DFT results

Calculations on Ga2TiCd (P4/mmm) with WC yield a lowest zone-center optical phonon frequency (negative if imaginary) of 110.8 cm-1.
With MACE-MPA-0 (machine-learned potential), we obtain for InBP2 (P-4m2) a lowest zone-center optical phonon frequency (negative if imaginary) of 99.27 cm-1.
With PET-MAD-S 1.6 (machine-learned potential), we obtain for RhSr2RaO5 (Immm) a lowest zone-center optical phonon frequency (negative if imaginary) of -161.7 cm-1.
Calculations on NbMoW2Ru4Co8 (I4mm) with SevenNet-l3i5 (machine-learned potential) yield a lowest zone-center optical phonon frequency (negative if imaginary) of -59.39 cm-1.